[PBE] TaNbCo3Ga in No. 187: heat of formation = -0.27 eV per atom
[PBEsol] ordered In0.5Ga0.5P0.25As0.5Sb0.25 in No. 25: heat of formation = -0.18 eV per atom
[PBE] ordered Cd0.8Hg0.2Se in No. 44 (remark: doubtful: it includes the strain energy of another functional's geometry): heat of formation = -0.54 eV per atom
[PBE] B1 common salt (remark: doubtful: it includes the strain energy of another functional's geometry): heat of formation = -1.86 eV per atom [experimental value: formation enthalpy = -411.15 kJ/mol, or -2.1307 eV/atom (halite, 298 K)]